Simulation summary

CCSD(T)//ωB97X-D3(BJ) run on gas-phase dissociative ionization e⁻ + EtCpH → EtCp⁺ + H + 2 e⁻, parent molecule: 1-ethylcyclopentadiene (remark: a ground state's spin is unsure) finished: 0 K thermochemical threshold energy = 11.47 eV
B2GP-PLYP-D3(BJ)//ωB97X-D3(BJ) run on reaction W(OH)3(g) → W(OH)2(g) + OH(g) (remark: not checked against measurements; a ground state's spin is unsure) finished: D_0 = 4.20 eV
rev-vdW-DF2 run on conversion of adsorbed Cp to adsorbed CHCHCHCHCH on Mo(110) finished: r‡(C–C), breaking bond = 2.00 Å, imaginary frequency of the transition state (magnitude, rigid slab) = 417 cm⁻¹, net Bader charge on the adsorbate in the activated complex = -1.38 e, ZPE(TS) − ZPE(reactant state) = -0.09 eV
DFT (PBEsol) run on wurtzite Al0.75Sc0.25N with 6.25% Mg on the cation sublattice compensated by V_N on 2.08% of N sites, stress-free, single Al33Sc12Mg3N47 special quasirandom structure, lowest-barrier path found without constraints for polarization reversal in 48 formula units (remark: not checked against measurements) finished: activation barrier for ferroelectric switching = 60.1 meV per formula unit
a collision-limit estimate on ωB97M-V//PBE0-D3(BJ) run on gas-phase reaction [Mg(NiPr2)2]2 → 2 Mg(NiPr2)2 (remark: not checked against measurements) finished: log10 of an upper bound on the high-pressure rate constant in s⁻¹ at 200 °C = 1.8, log10 of an upper bound on the high-pressure rate constant in s⁻¹ at 300 °C = 5.2, log10 of an upper bound on the high-pressure rate constant in s⁻¹ at 400 °C = 7.6
DFT (r2SCAN) run on asymmetric (1 0 1)/(4 3 -5) GB (θ = 44°) in Ru2Al3 with the Os2Al3 structure finished: Vxs/A = 0.35 Å, shortest aluminum-aluminum distance = 2.57 Å, minimum Al-Ru distance = 2.36 Å, shortest ruthenium-ruthenium distance = 2.60 Å
DFT (PBEsol) run on stannite-type Cu2HgSnTe4, relaxed using the r2SCAN functional (remark: without dispersion, so weakly bound layers or chains may lie too far apart; its Fermi surface is small, so slight doping could change this greatly; it has a gap, or nearly one, in some functional, so may be no metal) finished: specific Sharvin conductance, (001) plane = 0.0253 ×10¹⁵ S/m², specific Sharvin conductance, (100) plane = 0.0269 ×10¹⁵ S/m², specific Sharvin conductance, (110) plane = 0.0277 ×10¹⁵ S/m², specific Sharvin conductance, (101) plane = 0.0273 ×10¹⁵ S/m², specific Sharvin conductance, (111) plane = 0.0277 ×10¹⁵ S/m²
ωB97M-V//ωB97X-D3(BJ) run on the gas-phase dissociative ionization e⁻ + B(O)H → BO⁺ + H + 2 e⁻ (remark: not checked against measurements) finished: 0 K thermochemical threshold energy = 17.82 eV
r2SCAN ΔSCF on r2SCAN+rVV10 geometries run on bare TiN (100) substrate, surface N atom (bonded to 5 Ti, and to Hf of the adsorbate; 0.1 Å above the adsorbate-free surface's top heavy atom) beside the adsorbed product of the step HfCl4 → HfCl3* + Cl*, areal coverage of 0.86 per square nanometer (remark: its lab check passed, but had no case like this; the program warned about the relaxation's electronic state; the product may have lower forms) finished: EB(N 1s) (EF = 0, calibrated to one experimental line) = 397.71 eV, N 1s core-level shift with respect to the substrate line = 0.49 eV, initial-state contribution to the substrate-referenced nitrogen 1s binding-energy shift = 0.43 eV, N 1s final-state shift vs. the substrate line = 0.06 eV
HSE06 on r2SCAN geometries run on a-In–Ga–Zn–O with cation ratio In:Ga:Zn = 2:2:1, Ga atom (bonded to 5 O; 3.87 Å from the defect) at interstitial H (charge -1; as H on metal; nearest metals Zn at 1.6 Å, In at 1.9 Å, In at 3.0 Å, Zn at 3.3 Å and Zn at 3.3 Å) (remark: such values missed their lab check; a learned potential made the glass; usually not the lowest form at this charge; includes a lasting rearrangement of the glass) finished: ⁷¹Ga QCC (C_Q) = 27.9 MHz
HSE06 on r2SCAN geometries run on amorphous InGaZnO4 of low density (4.75 g/cm³), O atom (bonded to 2 Ga and 1 Zn; 2.92 Å from the defect) at interstitial H (charge -1; as a hydroxyl; nearest metals Ga at 2.4 Å, Zn at 2.6 Å, In at 2.6 Å, Ga at 3.0 Å and Ga at 3.1 Å) (remark: such values missed their lab check; a learned potential made the glass; metals trap two of the electrons, and in HSE06 such forms are almost never as stable as charge +1; includes a lasting rearrangement of the glass) finished: ¹⁷O quadrupole coupling C_Q (eQV_zz/h) = 3.96 MHz
PBE0-D3(BJ)//ωB97X-D3(BJ) run on reaction C6F12O(g) + e⁻ → CF3CFC(O)CF2CF3⁺(g, rearranged) + CF3(g) + 2e⁻, parent molecule: perfluoro(2-methyl-3-pentanone) finished: 0 K thermochemical threshold energy = 12.82 eV
r2SCAN + T-matrix and Boltzmann transport run on diamond-cubic Ge, F at an interstitial site, charge -1, defect conc. 1E20 cm-3, w/o free-carrier scattering (remark: this method missed its lab check on dopants that give free carriers) finished: decrease in the lattice contribution to the thermal conductivity at 300 K = 18 %, thermal resistivity increment ΔW (300 K) = 3.7 m K/kW
B3LYP-D4/C-PCM run on first intermediate in the aqueous cleavage of the Si-N bond of Si(NH2)3-NHSiH3 (a cluster model of silicon nitride) by water (helped by NH4⁺), 3 further explicit waters, etchant at 1 mol/L, associative path; at this point: adduct finished: r(Si–N_leaving) = 1.743 Å, new-bond length d(Si–O) = 1.745 Å, ∠(new bond, bond to LG) = 92 °
r2SCAN+rVV10 run on Cu (111), bare, reaction HfCl4 → HfCl3* + Cl* at a full inhibitor layer of pyridine (bound by pyridine → C5H4N* + ½ H2; 4.7 per nm²), supercell area of 1.48 nm² (remark: not checked against measurements; the inhibitors move aside, over an unknown barrier) finished: apparent barrier (transition state vs. separated reactants) = 0.48 eV, Ea from the adsorbed state = 0.87 eV, ΔETS, inhibited minus uninhibited surface, each at its best site = 1.59 eV, reaction energy before product desorption, relative to the separated reactants = 0.29 eV
BEEF-vdW on rev-vdW-DF2 geometries run on bare (0001)-oriented cobalt surface, ordered monolayer of the phosphonic acid C4H11O3P (R-PO(OH)2 → RPO3* + H2, R = butyl), 1-molecule cell, 4.76 molecules/nm² (remark: not checked against measurements) finished: SAM formation energy per molecule vs the unfunctionalized surface and gas-phase precursor (negative if exothermic) = -1.14 eV, Φ_bare = 5.14 eV
HSE06-D3(BJ)//r2SCAN+rVV10 with a ωB97M-V cluster correction run on α-cristobalite SiO2(101) surface with 4.9 single silanols/nm², etch step (*CH2)(*O)2SiF + HF(g) + NH3(g) → (*CH2)(*O)SiF2 + *OH + NH3(g) (HF breaking the Si-O back bond, with NH3 as the proton's relay; CH2 in place of one of the site's O neighbours), in-plane cell area of 1.63 nm² (remark: r2SCAN+rVV10 missed its lab check on barriers; a lower adsorbed state, with the proton already passed, may exist) finished: energy barrier from the adsorbed reactants to the transition state = 1.03 eV
r2SCAN+rVV10 run on O3 adsorbed on bare monoclinic HfO2(001), coverage 0.95 per nm², intact (remark: the surface is metastable, as it has a lower form; at best metastable, as a reacted form is lower in r2SCAN+rVV10; a bond of the surface opens) finished: Ead (negative values indicate attraction to the surface) = -1.88 eV
DFT (r2SCAN) run on C-type O3Y2, substitutional Si on the Y site, lowest-energy configuration for each charge state (remark: not checked against measurements) finished: double donor level (2+/+) above Ev = 0.03 eV, pressure coefficient of the (+2/+1) transition level relative to the valence band maximum = -13 meV/GPa, d(EC − ET)/dp, +2/+1 level = 41 meV/GPa
r2SCAN on HSE06 geometries run on β-N4Si3, substitutional P on the Si site paired with a vacant N site, charge -1, spin 1/2, on the N site with 3 Si at a mean 1.74 Å, about C1 symmetry, nucleus: Si with 4 N at 1.72 to 1.74 Å, 5.4 Å from the atom with the most spin (remark: this charge is never the stable one; the isotropic part lacks core polarization) finished: ²⁹Si Fermi contact term = -32.4 MHz, A_dip(²⁹Si) (A∥ = A_iso + 2A_dip) = -1.68 MHz
DFT (PBEsol) run on CaGaSn [P6_3/mmc], relaxed using the r2SCAN functional finished: specific Sharvin conductance, (0001) plane = 0.104 ×10¹⁵ S/m², specific Sharvin conductance, (10-10) plane = 0.102 ×10¹⁵ S/m², specific Sharvin conductance, (11-20) plane = 0.0995 ×10¹⁵ S/m², specific Sharvin conductance, (10-11) plane = 0.103 ×10¹⁵ S/m²
LAK run on LaZn2 [Imma], r2SCAN-optimized geometry with lattice parameters a < c < b finished: resistivity–mean free path product for transport along a, constant-λ approximation = 14.0 ×10⁻¹⁶ Ω m², ρ₀λ product along b (constant mean free path approximation) = 13.0 ×10⁻¹⁶ Ω m², ρ₀λ product along c (constant mean free path approximation) = 15.3 ×10⁻¹⁶ Ω m², product of bulk resistivity and electron mean free path ρ0λ (constant λ, conductivity averaged over directions) = 14.0 ×10⁻¹⁶ Ω m²
PBE0-D3(BJ)/SMD//B3LYP-D4 run on the aqueous reaction NH3 + SiF(NH2)2(NHSiH3) → SiH3(NH2) + SiF(NH2)3, undissociated molecules at 1 mol/L in pure water, no explicit solvent (remark: checked against only a few measurements) finished: change in Gibbs energy on reaction at 25 °C = 8.9 kJ/mol
r2SCAN+rVV10//rev-vdW-DF2 run on the reaction CCC* → C2* + C* on Si-terminated CoSi2(111) (remark: not checked against measurements; the surface itself rearranges) finished: reaction energy at infinite separation of the adsorbed species = 0.43 eV